Bi4CrS7 (C2/m, monoclinic) by r²SCAN -> enthalpy of formation -0.49 eV atom⁻¹
HfCo6Ge6 (P6/mmm) by r²SCAN -> bulk modulus K 191 GPa
Sr2AuZnSn2 (P-6m2, hexagonal) by r²SCAN -> imaginary dielectric function ε_2 (interband only) at 0.5 eV 12, imaginary dielectric function ε_2 (interband only) at 0.75 eV 7.9, imaginary dielectric function ε_2 (interband only) at 1 eV 22, imaginary dielectric function ε_2 (interband only) at 1.25 eV 24, imaginary dielectric function ε_2 (interband only) at 1.5 eV 21, imaginary dielectric function ε_2 (interband only) at 2 eV 14
Y2Zn (I4/mmm) by r²SCAN -> elastic stiffness C11 97.1 GPa, elastic stiffness C12 28.1 GPa, elastic stiffness C13 36.8 GPa, elastic stiffness C33 80.0 GPa, elastic stiffness C44 45.3 GPa, elastic stiffness C66 33.9 GPa
AgHgRhCl6 (P-31c, trigonal) by r²SCAN -> average Bader volume of Ag 20.0 Å^3, average Bader volume of Hg 20.4 Å^3, average Bader volume of Rh 13.2 Å^3, average Bader volume of Cl 26.2 Å^3
Ag3CrO6 (Cmc2_1, orthorhombic) by r²SCAN -> mean atomic volume 13.8 Å³ per atom
Y6PtAu5 (Immm, orthorhombic) by r²SCAN -> imaginary dielectric function ε_2 (interband only) at 0.5 eV 59, imaginary dielectric function ε_2 (interband only) at 0.75 eV 41, imaginary dielectric function ε_2 (interband only) at 1 eV 25, imaginary dielectric function ε_2 (interband only) at 1.25 eV 11, imaginary dielectric function ε_2 (interband only) at 1.5 eV 5.8, imaginary dielectric function ε_2 (interband only) at 2 eV 4.9
PbGaBrCl2 (P2_1/m, monoclinic) by r²SCAN+rVV10 -> number of electrons in occupied 6s states per Pb atom 2.0, normalized first moment of the occupied Pb 6s projected density of states about the VBM -6.44 eV, number of electrons in occupied 6p states per Pb atom 1.3, number of electrons in occupied 4s states per Ga atom 1.9, normalized first moment of the occupied Ga 4s projected density of states about the VBM -2.61 eV, number of electrons in occupied 4p states per Ga atom 0.8